- Si–N bond cleavage by HF together with H3O⁺ in the silicon nitride cluster model Si(NHSiH3)F2-NHSiH3 in aqueous solution, 3 extra explicit H2O, [preassociated etchant] = 1 M, associative mechanism: PBE0-D3(BJ)/SMD//B3LYP-D4 (remark: this method missed its lab check; the change with temperature is unreliable; ωB97M-V's Si-N barriers are far below those from measured etch rates) log10 of the Eyring rate per bond in s⁻¹ (80 °C, 1 mol/L of preassociated etchant) 4.7
- aqueous Si(OH)F2-OSiH3 + H3PO4 + H3O⁺ reaction (Si–O cleavage, SiO2 cluster model), 3 extra explicit H2O, [preassociated etchant] = 1 M, associative mechanism: LC-ωPBE-D3(BJ)/SMD//B3LYP-D4 (remark: this method missed its lab check; the change with temperature is unreliable) log10 of the Eyring rate per bond in s⁻¹ (80 °C, 1 mol/L of preassociated etchant) 3.0, log10 of the Eyring rate per bond in s⁻¹ (160 °C, 1 mol/L of preassociated etchant) 3.0
- aqueous-phase Si–H hydrolysis by H2O in the Si(SiH3)(OH)2-H cluster model of Si, associative pathway in pure water, 3 extra explicit H2O: DLPNO-CCSD(T)/CBS//B3LYP-D4 plus ωB97M-V/SMD solvation (remark: this method missed its lab check; the change with temperature is unreliable) log10 of the Eyring rate per bond in s⁻¹ (80 °C, in pure water) -4.3, log10 of the Eyring rate per bond in s⁻¹ (160 °C, in pure water) -2.7
- the aqueous cleavage of the Si-F bond of Si(SiH3)3-F (a cluster model of silicon after a halogen's etch) by OH⁻, 1 further explicit water, etchant at 1 mol/L, associative path: r2SCAN-D4/SMD//B3LYP-D4 (remark: this method missed its lab check; the change with temperature is unreliable; rough, as its top isn't a saddle; with so few waters the separated reactants lie too high, so the etchant seems too reactive) log10 of the Eyring rate per bond in s⁻¹ (80 °C, 1 mol/L of etchant) 7.5
- Si–N bond-breaking reaction between HF2⁻ and a cluster mimicking silicon nitride (Si(NHSiH3)2(OH)-NHSiH3) under aqueous conditions, 1 M etchant, 3 more waters treated explicitly, associative channel: PBE0-D3(BJ)/SMD//B3LYP-D4 (remark: this method missed its lab check; the change with temperature is unreliable; ωB97M-V's Si-N barriers are far below those from measured etch rates) log10 of the Eyring rate per bond in s⁻¹ (80 °C, 1 mol/L of etchant) 2.4
- aqueous cleavage of the Si-O bond of Si(OH)3-OCH3 (a cluster model of deposited SiO2) by HF, 1 M etchant, 3 more waters treated explicitly, associative channel: ωB97M-V/C-PCM//B3LYP-D4 (remark: this method missed its lab check; the change with temperature is unreliable) log10 of the Eyring rate per bond in s⁻¹ (80 °C, 1 mol/L of etchant) 0.9
- the aqueous cleavage of the In-O bond of In(OH)2(H2O)-OSn(OH)3 (a cluster model of an oxide of In, Ga, Zn or Sn, such as IGZO or ITO) by HF2⁻, 3 further explicit waters, etchant at 1 mol/L, a path on which the metal first binds the new group: r2SCAN-D4/SMD//B3LYP-D4 (remark: this method missed its lab check; the change with temperature is unreliable; rough, as its top isn't a saddle; the metal has fewer neighbors than in many solids, so may react far more easily than its film; the metal may hold too few waters; ωB97M-V's barriers on metals are below measured ones; forms with a further bridge, which can be much lower, were left out) log10 of the Eyring rate per bond in s⁻¹ (80 °C, 1 mol/L of etchant) 8.3
- splitting of the Si–O linkage of Si(NH2)3-OSiH3 (a molecular model of silicon oxynitride) by HF acting with the H3O⁺ cation in aqueous media, 3 extra explicit H2O, [preassociated etchant] = 1 M, associative mechanism: PBE0-D3(BJ)/SMD//B3LYP-D4 (remark: this method missed its lab check; the change with temperature is unreliable; probably overstates the barrier, as another protonated group would leave first) log10 of the Eyring rate per bond in s⁻¹ (80 °C, 1 mol/L of preassociated etchant) -2.0
- aqueous etching reaction in which HF acts with ethanoic acid to split the Si–N bond of Si(NH2)2F-NHSiH3 (a model cluster for Si3N4), 3 extra explicit H2O, [preassociated etchant] = 1 M, associative mechanism: PBE0-D3(BJ)/SMD//B3LYP-D4 (remark: this method missed its lab check; the change with temperature is unreliable; probably overstates the barrier, as another protonated group would leave first; ωB97M-V's Si-N barriers are far below those from measured etch rates) log10 of the Eyring rate per bond in s⁻¹ (80 °C, 1 mol/L of preassociated etchant) 6.1
- the aqueous cleavage of the Si-N bond of Si(CH3)2(NH2)-NHSiH3 (a cluster model of SiCN) by H3PO4, 3 further explicit waters, etchant at 1 mol/L, associative path: LC-ωPBE-D3(BJ)/SMD//B3LYP-D4 (remark: this method missed its lab check; the change with temperature is unreliable; ωB97M-V's Si-N barriers are far below those from measured etch rates) log10 of the Eyring rate per bond in s⁻¹ (80 °C, 1 mol/L of etchant) 8.2, log10 of the Eyring rate per bond in s⁻¹ (160 °C, 1 mol/L of etchant) 8.2
- aqueous cleavage of the Si-Si bond of Si(OSiH3)3-SiH3 (a cluster model of silicon under its native oxide) by F⁻, 1 M etchant, 3 more waters treated explicitly, associative channel: ωB97M-V/C-PCM//B3LYP-D4 (remark: this method missed its lab check; the change with temperature is unreliable) log10 of the Eyring rate per bond in s⁻¹ (80 °C, 1 mol/L of etchant) 1.9
- aqueous Ga-N scission with HBr as the etching species (GaCl2(H2O)-NH2 cluster for GaN), 1 M pre-complexed etchant, +3 explicit H2O, new metal-ligand bond forms first: ωB97M-V/C-PCM//B3LYP-D4 (remark: this method missed its lab check; the change with temperature is unreliable; the metal has fewer neighbors than in many solids, so may react far more easily than its film; the metal may hold too few waters; ωB97M-V's barriers on metals are below measured ones) log10 of the Eyring rate per bond in s⁻¹ (80 °C, 1 mol/L of preassociated etchant) 5.1